## Pt$_{2}$Al$_{3}$ in #164, Al 2p3/2 core level
HSE results
electron binding energy with the Fermi level taken as zero: 73.15 eV

## WAl$_{5}$ in #182, W 4f7/2 core level
HSE results
electron binding energy with the Fermi level taken as zero: 30.65 eV

## A15 Ta3Au in Pm-3n, Ta 4f core level, reference: tantalum, in space group 229
r²SCAN results
electron binding energy with the Fermi level taken as zero: 22.38 eV
ΔBE: 0.78 eV
initial-state contribution to the binding energy shift: 0.85 eV
relaxation contribution to the binding energy shift: -0.07 eV

## CsCl-type TiRu, Ru 3d core level, reference: ruthenium, in space group 194
r²SCAN results
electron binding energy with the Fermi level taken as zero: 280.05 eV
ΔBE: 0.05 eV
initial-state contribution to the binding energy shift: -0.28 eV
relaxation contribution to the binding energy shift: 0.34 eV

## gamma′-trinickel aluminide, Ni 2p core level, reference: NiAl, in space group 221
r²SCAN results
electron binding energy with the Fermi level taken as zero: 852.34 eV
ΔBE: -0.46 eV
initial-state contribution to the binding energy shift: -0.13 eV
relaxation contribution to the binding energy shift: -0.33 eV

## alpha-MgPd$_{3}$ in #139, Pd 3d core level, reference: palladium, in space group 225
r²SCAN results
electron binding energy with the Fermi level taken as zero: 335.41 eV
ΔBE: 0.33 eV
initial-state contribution to the binding energy shift: -0.13 eV
relaxation contribution to the binding energy shift: 0.46 eV

## Sr$_{4}$V$_{3}$O$_{10}$ in #71, Sr 3d core level, reference: strontium, in space group 225
r²SCAN results
electron binding energy with the Fermi level taken as zero: 132.83 eV
ΔBE: -1.37 eV
initial-state contribution to the binding energy shift: -2.50 eV
relaxation contribution to the binding energy shift: 1.13 eV

## alpha-tantalum hemicarbide in #164, C 1s core level, reference: graphite, in space group 194
r²SCAN results
electron binding energy with the Fermi level taken as zero: 282.86 eV
ΔBE: -1.54 eV
initial-state contribution to the binding energy shift: -0.55 eV
relaxation contribution to the binding energy shift: -0.99 eV

## YPd$_{2}$Sb in #225, Sb 3d5/2 core level
HSE results
electron binding energy with the Fermi level taken as zero: 525.64 eV

## Cr3Si-type Nb$_{3}$Rh, Rh 3d core level, reference: rhodium, in space group 225
r²SCAN results
electron binding energy with the Fermi level taken as zero: 307.55 eV
ΔBE: 0.35 eV
initial-state contribution to the binding energy shift: 0.16 eV
relaxation contribution to the binding energy shift: 0.19 eV

## AlTi3N4 in Pm-3m, N 1s core level, reference: TiN, in space group 225
r²SCAN results
electron binding energy with the Fermi level taken as zero: 397.47 eV
ΔBE: 0.30 eV
initial-state contribution to the binding energy shift: 0.13 eV
relaxation contribution to the binding energy shift: 0.16 eV

## spinel CuRh$_{2}$Se$_{4}$, Se 3d core level, reference: 2H-NbSe2, in space group 194
r²SCAN results
electron binding energy with the Fermi level taken as zero: 53.70 eV
ΔBE: 0.60 eV
initial-state contribution to the binding energy shift: 0.84 eV
relaxation contribution to the binding energy shift: -0.24 eV

## Mo$_{15}$S$_{19}$ in #176, S 2p core level, reference: 2H-TaS2, in space group 194
r²SCAN results
electron binding energy with the Fermi level taken as zero: 161.28 eV
ΔBE: 0.47 eV
initial-state contribution to the binding energy shift: 0.57 eV
relaxation contribution to the binding energy shift: -0.10 eV

## orthorhombic intermetallic Ti6AlBi in No. 38, 4f core orbital of bismuth, reference: bismuth, in space group 166
r²SCAN results
electron binding energy with the Fermi level taken as zero: 157.03 eV
ΔBE: 0.03 eV
initial-state contribution to the binding energy shift: 0.08 eV
relaxation contribution to the binding energy shift: -0.05 eV

## BaZn$_{2}$ in #15, Zn 2p core level, reference: zinc, in space group 194
r²SCAN results
electron binding energy with the Fermi level taken as zero: 1021.29 eV
ΔBE: -0.51 eV
initial-state contribution to the binding energy shift: -0.44 eV
relaxation contribution to the binding energy shift: -0.07 eV

## V$_{3}$W$_{5}$ in #229, V 2p core level, reference: vanadium, in space group 229
r²SCAN results
electron binding energy with the Fermi level taken as zero: 512.33 eV
ΔBE: 0.23 eV
initial-state contribution to the binding energy shift: 0.08 eV
relaxation contribution to the binding energy shift: 0.15 eV

## Chevrel-phase YMo$_{6}$S$_{8}$ in #148, S 2p core level, reference: 2H-TaS2, in space group 194
r²SCAN results
electron binding energy with the Fermi level taken as zero: 161.50 eV
ΔBE: 0.69 eV
initial-state contribution to the binding energy shift: 0.59 eV
relaxation contribution to the binding energy shift: 0.09 eV